DD-PBE0 on HSE06 geometries run on quartz (SiO2) (P3_221, #154), arsenic dopant on a silicon site neighboring a hydrogen interstitial defect, charge +1, spin 1/2, about C1 symmetry, nucleus: As with 4 O at 1.71 to 2.20 Å, part of the defect and with the most spin (remark: this charge is never the stable one; the isotropic part lacks core polarization) finished: isotropic part of the ⁷⁵As hyperfine interaction = 4286 MHz, axial component T of the As-75 hyperfine tensor (A∥ = a_iso + 2T) = 127 MHz
scalar-relativistic CCSD(T) run on Na–Xe pair (neutral atoms, isolated), lowest electronic state found, head-on collision, by centre-of-mass energy (remark: not checked against measurements; the basis may hold a barely bound electron too tightly) finished: minimum interatomic separation R_min in a collision at 3000 eV = 0.3501 angstrom